First-principles data

crystal; case; method; remark; result
aqueous acid attack by H3O⁺ on cluster-modeled SiGe (Si(OH)3-GeH3) with hydrolytic Si-Ge bond rupture; 3 further explicit waters, etchant at 1 mol/L, associative path; ωB97M-V/SMD//B3LYP-D4; "this method missed its lab check; probably too high, as the hydronium must stay beside the bond"; "reactant complex (RC) electronic energy relative to infinitely separated reactants -38.3 kJ/mol; electronic energy of the first transition state (Si-O bond formation) relative to the separated reactants 11.6 kJ/mol; electronic energy of adduct IM1 with respect to the separated reactants 8.5 kJ/mol; electronic energy of TS2 (Si-Ge bond cleavage and H transfer) relative to the separated reactants 56.4 kJ/mol; INT2 electronic energy relative to infinitely separated reactants (bond broken, new substituent on the central atom) 42.1 kJ/mol; TS3 electronic energy relative to the sum of the isolated reactant energies (3-fold H transfer) 50.5 kJ/mol"
aqueous cleavage of the Si-O bond of SiH2(SiH3)-OH (a cluster model of silicon) by OH⁻; 3 further explicit waters, etchant at 1 mol/L, associative path; ωB97M-V/SMD//B3LYP-D4; this method missed its lab check; "reactant complex (RC) electronic energy relative to infinitely separated reactants -76.4 kJ/mol; electronic energy of the first transition state (Si-O bond formation) relative to the separated reactants -31.8 kJ/mol; electronic energy of the adduct intermediate relative to the separated reactants -62.1 kJ/mol; E_el(TS2, Si–O cleavage) − E_el(separated reactants) -34.1 kJ/mol; product complex (PC) electronic energy relative to infinitely separated reactants -73.8 kJ/mol"
the aqueous oxidation of the Si-C bond of Si(OH)F2-CH3 (a cluster model of a low-k organosilicate) by peracetic acid; 3 further explicit waters, etchant at 1 mol/L, multistep oxidation; ωB97M-V/SMD//B3LYP-D4; this method missed its lab check; "reactant complex (RC) electronic energy relative to infinitely separated reactants -32.9 kJ/mol; electronic energy of the first transition state relative to the separated reactants (2 Si-O bonds form and 3 H transfers) 41.5 kJ/mol; electronic energy of the adduct intermediate relative to the separated reactants -13.6 kJ/mol; product complex (PC) electronic energy relative to infinitely separated reactants -374.1 kJ/mol"
the aqueous cleavage of the Ti-N bond of TiF3-NHTi(OH)3 (a cluster model of the oxidised surface of a nitride of Ti) by HF; 3 further explicit waters, etchant at 1 mol/L, a path on which the metal first binds the new group; ωB97M-V/SMD//B3LYP-D4; "this method missed its lab check; includes the metal's uptake of water; the metal may hold too few waters; forms with a further bridge, which can be much lower, were left out"; "reactant complex (RC) electronic energy relative to infinitely separated reactants -161.4 kJ/mol; electronic energy of the first transition state (Ti–F bond formation with hydrogen transfer) with respect to the isolated reactants -129.1 kJ/mol; E_el(intermediate) − E_el(separated reactants) with the bond intact and a new non-H2O ligand on the metal -200.9 kJ/mol; E_el(TS2, Ti–N cleavage) − E_el(separated reactants) -154.7 kJ/mol; product complex (PC) electronic energy relative to infinitely separated reactants -244.3 kJ/mol"
attack of aqueous F⁻, accompanied by NH4⁺, that breaks the Si–Si bond of the Si cluster model SiH(OH)2-SiH3; 3 further explicit waters, etchant at 1 mol/L, its parts already together, associative path; ωB97M-V/SMD//B3LYP-D4; this method missed its lab check; "reactant complex (RC) electronic energy relative to infinitely separated reactants -53.5 kJ/mol; electronic energy of the first transition state (Si-F bond formation) relative to the separated reactants -32.7 kJ/mol; electronic energy of adduct IM1 with respect to the separated reactants -46.3 kJ/mol; electronic energy of transition state 2, where the silicon–silicon bond breaks, relative to infinitely separated reactants -15.9 kJ/mol; INT2 electronic energy relative to infinitely separated reactants (bond broken, new substituent on the central atom) -33.3 kJ/mol; electronic energy of the third transition state (hydrogen transfer) with respect to the separated reactants -24.0 kJ/mol"
the aqueous cleavage of the Ta-O bond of TaO(OH)2-OTaO(OH)2 (a cluster model of Ta2O5) by HF with H3O⁺; 3 further explicit waters, etchant at 1 mol/L, its parts already together, a path on which the metal first binds the new group; ωB97M-V/SMD//B3LYP-D4; "this method missed its lab check; includes the metal's uptake of water; the metal may hold too few waters; forms with a further bridge, which can be much lower, were left out"; reactant complex (RC) electronic energy relative to infinitely separated reactants -193.8 kJ/mol
aqueous cleavage of the Si-H bond of Si-H on the dimer of a nine-atom cage cut from Si(100) and capped with H (a cluster model of silicon) by OH⁻ with N(CH3)4⁺; 3 further explicit waters, etchant at 1 mol/L, its parts already together, associative path; ωB97M-V/SMD//B3LYP-D4; this method missed its lab check; "reactant complex (RC) electronic energy relative to infinitely separated reactants -31.5 kJ/mol; electronic energy of the first transition state (Si-O bond formation) relative to the separated reactants -21.5 kJ/mol; electronic energy of the adduct intermediate relative to the separated reactants -49.5 kJ/mol; electronic energy of transition state 2, where the silicon–hydrogen bond breaks and hydrogen is transferred, relative to infinitely separated reactants 17.4 kJ/mol; product complex (PC) electronic energy relative to infinitely separated reactants -101.1 kJ/mol"
silicon oxidation by aqueous H2O2 in the cluster approximation (Si-Si bond of SiH(SiH3)2-SiH3); 2 further explicit waters, etchant at 1 mol/L, multistep oxidation; ωB97M-V/SMD//B3LYP-D4; this method missed its lab check; "reactant complex (RC) electronic energy relative to infinitely separated reactants -18.7 kJ/mol; electronic energy of the first transition state (Si-O bond formation) relative to the separated reactants 74.7 kJ/mol; bond-intact intermediate electronic energy relative to separated reactants 65.2 kJ/mol; TS2 electronic energy relative to separated reactants (Si-O forms, Si-Si breaks, O-O breaks, H transfer) 81.6 kJ/mol; product complex (PC) electronic energy relative to infinitely separated reactants -504.3 kJ/mol"